Calculated properties

Na₂LaSbTe₄ (P2/m, #10) | DD-r2SCANH | calculated smallest direct gap 1.952 eV
KSbTe₂ (R3m, #160) | Hartree-Fock | calculated smallest direct gap 6.265 eV